Computed values

According to GW (G₀W₀@LDA), zinc-blende InP has a theoretical minimum direct band gap of 1.039 eV. Experiment gives InP (F-43m) a band gap of 1.34 eV (zincblende, 300 K, direct).